DFT results

IGZO (InGaZnO4) (space group No. 10), N–N complex (N_O–N_O), Ga and Zn ordered in rows, charge +3, spin 1/2, on the O site with 2 Ga and 2 Zn at a mean 1.99 Å and the O site with 1 Ga and 3 In at a mean 2.15 Å, about Cs symmetry; DD-PBE0 on HSE06 geometries; net spin on all the Ga atoms 0.05 electrons; net spin on all the In atoms 0.03 electrons; net spin on all the N atoms 0.79 electrons; net spin on all the O atoms 0.09 electrons; net spin on all the Zn atoms 0.03 electrons
amorphous TiO2 with 4.1 OH per 100 Å² of surface, reaction [C6H5N]H* + Ru(EtCp)2 → [C6H5N]Ru(EtCp)* + EtCpH (Ru(EtCp)2 = bis(ethylcyclopentadienyl)ruthenium) at a full inhibitor layer of aniline (bound by aniline + OH* → C6H6N* + H2O; 2.7 per nm²), less one molecule per cell,, 1.46 nm² supercell, gas pressure 10 Pa; transition-state theory on HSE06-D3(BJ)//r2SCAN+rVV10 (remark: not checked against measurements; an unconfirmed saddle; one patch of a glass that a learned potential made; with estimated vibrations); log10 of the rate constant of the reaction from the adsorbed state in s⁻¹ (250 °C) -10.3
the reaction CH2CH* → C2H2* + H* on Hf/N-terminated HfN(100); rev-vdW-DF2; C-H distance in the transition state (breaking bond) 1.79 Å; magnitude of the transition state's imaginary frequency (rigid slab) 660 cm-1; net Bader charge on the adsorbate in the transition state -1.45 e; zero-point correction to the forward barrier -0.18 eV
t-HfO2:Mg (P42/nmc) with 3.12% Mg on the cation sublattice and 1.56% charge-compensating V_O on the O sublattice, lattice-matched to the polar phase's (111) plane under -3% biaxial strain, own minimum-energy orientation, cation disorder from a single Hf31MgO63 SQS; r2SCAN+rVV10 (remark: the tetragonal cell is distorted, and is tetragonal only on average); volume per cation site 33.78 Å³; mean in-plane stress (positive if tensile) 0.7 GPa
Ru(0001) slab with an ordered (2×2) overlayer of O adatoms in threefold hcp positions (¼ monolayer), Cl atom (in Cl4Mo; bonded to Mo) of reacted MoCl5 (split into Cl4Mo (on Ru) and Cl (on Ru)), surface coverage 0.99 nm⁻²; r2SCAN+rVV10 (remark: other products may be lower); bond length Cl-Mo 2.31 Å; height above the adsorbate-free surface's top heavy atom 3.4 Å
zincblende gallium arsenide (space group No. 216), Ni interstitial, uncharged; PBEsol (remark: rough, as an atom is too loosely held to be harmonic); stretching force constant between Ni and As (the 3 nearest As) 3.2 eV/Å²; stretching force constant between Ni and Ga (the 3 nearest Ga) 2.8 eV/Å²
gas-phase bond fission of ZrH3(SH) yielding ZrH2(SH) + H; PBE0-D3(BJ)//ωB97X-D3(BJ) (remark: not checked against measurements); bond dissociation energy at 0 K 2.91 eV
CsCl-type LuPd, crystal structure from r2SCAN; HSE06 + Boltzmann transport with a constant mean free path (remark: the same calculation in r2SCAN missed its lab check); apparent carrier density from the size of the mean Hall coefficient at 295 K 8.43 ×10²² cm⁻³; Hall mobility at 295 K per nm of mean free path 0.881 cm²/(V s)